Computed values

Ag₂GeHgSe₂Te₂ (110) (C2) | r2SCAN+rVV10 | surface energy per unit area 0.39 J/m²
Cu₂GeSSe₂ (100) (Imm2) | r2SCAN meta-GGA | surface energy per unit area 0.37 J/m²